Al2Ga2SbAs3 [P3m1], superlattice with 2/2 periodicity by DFT-PBEsol => ΔE_f -0.28 eV atom⁻¹
SrBaHfSnO6 [P4mm], superlattice with 1/1 periodicity by DFT (LDA) => ΔE_f -3.22 eV atom⁻¹